DFT results

MACE-MPA-0 (machine-learned potential) run on W3P [I-42m] finished: mean atomic volume = 15 Å³ per atom
PBEsol run on PdNi2TaTi2Ge3 [Amm2], +0.75% (001) biaxial strain finished: mean atomic volume = 14 Å³ per atom
PBEsol run on MnCd3Se4 [Pmm2] finished: mean atomic volume = 27 Å³ per atom
HSE06@PBE run on hafnium oxide (HfO2) [C2/m], -0.8% (100) biaxial strain finished: calculated bandgap energy = 6.9 eV [expt.: unstrained HfO2 (monoclinic, P21/c): band gap = 6.0 eV (approximate)]
GW (G0W0 from PBE) run on lithium niobate (LiNbO3) [R3m] (remark: doubtful: differences from other cells or methods may come from unequal k-meshes, smearings or other settings) finished: calculated bandgap energy = 4.4 eV [expt.: LiNbO3 (R3c): optical gap = 3.85 eV (single crystal, congruent composition, absorption edge at 322 nm)]
LDA run on Pt2NCl [P-4m2] finished: polycrystalline shear modulus in the Voigt-Reuss-Hill approximation = 16.75 GPa, Young's modulus (Voigt–Reuss–Hill average) = 48.59 GPa, elastic stiffness coefficient c11 = 233.9 GPa, elastic stiffness coefficient c12 = 93.35 GPa, elastic stiffness coefficient c13 = 143.2 GPa, elastic stiffness coefficient c33 = 279.5 GPa
r²SCAN+D3(BJ) run on AlB3N2P2 [P3m1], -2.4% (0001) biaxial strain finished: mean atomic volume = 10 Å³ per atom
HSE06 run on In3Sc4YN8 [Pm], -2% (001) biaxial strain finished: calculated direct gap Eg,dir = 2.201 eV